First-principles data

formula	symmetry	case	method	remark	result
KCuS	Pnma	-	DFT (PBE)	-	ΔEf -0.76 eV atom⁻¹
K4PbO3	P21	-	r2SCAN meta-GGA	-	density 3.98 g cm⁻³; E_compound − E_competing phases 55 meV/atom; cohesive energy 3.15 eV atom⁻¹
Li11P2S9Cl3	P1	-	r2SCAN+rVV10	-	magnetic moment 0.00 μB per atom
NbSeBr3	P2/c	-	r2SCAN meta-GGA	-	calculated Eg 1.03 eV
RhTe4	Ccce	-	r2SCAN+rVV10	-	dissimilarity of the filled rhodium d states to those of copper 0.44 eV
Zr3O4TeS	P4mm	-	HSE06 hybrid DFT	-	calculated smallest direct band-gap energy Eg,dir 1.03 eV
Li3NbO4 (lithium orthoniobate)	Cmcm	-	r2SCAN meta-GGA	-	B0 61 GPa
Rb4MnSe3	Cc	-	DFT (PBE)	-	atomic volume 44.2 A^3/atom
Sr2AlUO6	Fm-3m	-	r2SCAN+U	the magnetic order is undecided	magnetic moment 0.00 μB per atom
Be2CrO4F2	P31m	-	r2SCAN+rVV10	-	magnetic moment 0.00 μB per atom
RbFeO2 (rubidium ferrite)	I-42d	transition: Néel	r2SCAN fit to orders	-	Curie-Weiss temperature from energy mapping -2041 K; magnon bandwidth from energy mapping 191 meV; magnon velocity vm by energy-mapping analysis 58.8 km s⁻¹
Ca2MgAu3	R-3m	-	r2SCAN meta-GGA	-	density 8.90 g cm⁻³; E_compound − E_competing phases 113 meV/atom; cohesive energy 3.35 eV atom⁻¹; N(EF) 0.50 per eV per atom